Calculated properties

With r2SCAN, we obtain for S at the Σ3 (112)[1-10] symmetric tilt grain boundary in fcc Ir (substituting on the most open Ir site, one solute atom per 0.72 nm²) (remark: this method missed its lab check) a segregation energy from substitutional solution in bulk iridium (negative when the solute is bound) of -1.17 eV.